Simulation summary

[AM05+U] rhombohedral NiO [R-3m]: magnetic moment = 0.0 μB per atom
[PBE] CrI2, two-dimensional crystal: magnetic moment = 1.3 μB per atom
[vdW-DF] rhombohedral ZnNi3O4 [R-3m], -2% biaxial strain parallel to (0001): magnetic moment = 0.0 μB per atom
[PBE] monoclinic VNbO4 [P2_1/c], AFM, alternating (001) planes: magnetic moment = 0.0 μB per atom
[PBE] Hf3Fe2Ge3 [Cmcm]: magnetic moment = 0.0 μB per atom
[SCAN] tetragonal Mn3Co3Sn2 [P4mm] (remark: not the ground state): magnetic moment = 1.6 μB per atom
[LDA] rhombohedral LaNdH6 [R-3m], -3% uniaxial strain parallel to [11-20]: magnetic moment = 0.4 μB per atom
[PBEsol] rhombohedral TiBiFe2O6 [R3]: magnetic moment = 0.0 μB per atom
[LDA] cubic Co2RuSi [Fm-3m], in the unit cell of Co2MnSi (remark: doubtful): magnetic moment = 0.7 μB per atom
[LDA] monoclinic Fe3Ni3Se8 [C2/m], -3% biaxial strain parallel to (001): magnetic moment = 0.1 μB per atom
[PBE+U] monoclinic Tl2MnO2F [C2/m]: magnetic moment = 0.0 μB per atom
[PBE] Y2FeSi2 [C2/m]: magnetic moment = 0.0 μB per atom
[PBE] cubic Cs2LiMnC6N6 [Fm-3m], -3% uniaxial strain parallel to [110]: magnetic moment = 0.1 μB per atom
[r2SCAN] tetragonal TiW [P4/mmm] (remark: doubtful): magnetic moment = 0.4 μB per atom
[HSE03] rhombohedral Li2CdMn3O8 [R-3m], +3% biaxial strain parallel to (11-20): magnetic moment = 0.6 μB per atom
[optB88-vdW] trigonal W3VS5Se3 [P3m1]: magnetic moment = 0.1 μB per atom
[PBEsol] tetragonal SrFeSnBi [I4/mmm]: magnetic moment = 0.0 μB per atom
[PBEsol] orthorhombic ordered Co2Ge0.5Si0.5 [Pmc2_1]: magnetic moment = 0.2 μB per atom
[r2SCAN] orthorhombic PdFe2 [Immm]: magnetic moment = 2.1 μB per atom
[PBEsol] hexagonal CrHI [P6_3/mmc], in the unit cell of VHI: magnetic moment = 1.3 μB per atom
[PBEsol] MnFe2 [Cmme], +1.6% biaxial strain in the (100) plane: magnetic moment = 1.7 μB per atom
[LDA (VWN)] Cu3Au-type MnNi3: magnetic moment = 1.1 μB per atom [observed: saturation moment per atom = 1.02 μB (Cu3Au type (L1_2))]
[RPBE] B2 CoFe: magnetic moment = 2.3 μB per atom [observed: saturation moment per atom = 2.5 μB (0 K)]
[LDA+U] CrAlO2Cl2 [Pmm2], +3% uniaxial strain along [010], other dimensions held: magnetic moment = 0.5 μB per atom
[PBEsol] rhombohedral Mn2NiCdSb2 [R3m], -1% biaxial strain parallel to (10-10): magnetic moment = 1.2 μB per atom
[optB88-vdW] trigonal Co7Ge2Si2 [P3m1], +2% biaxial strain parallel to (10-10): magnetic moment = 0.1 μB per atom
[LDA] orthorhombic MnNbO4 [Cmmm] (remark: not the ground state): magnetic moment = 0.5 μB per atom
[PBE+U] monoclinic Bi2Cr3SbO9 [C2/m]: magnetic moment = 0.0 μB per atom
[PBE+U] GdNiTl4 [Cmcm]: magnetic moment = 1.2 μB per atom
[PBEsol] CrRh3 [Pm-3m]: magnetic moment = 0.3 μB per atom
[PBE] SrCoOS [Pmmm], at 4 GPa: magnetic moment = 0.5 μB per atom
[PBE] tetragonal CaNi2O4 [I4_1/a]: magnetic moment = 0.3 μB per atom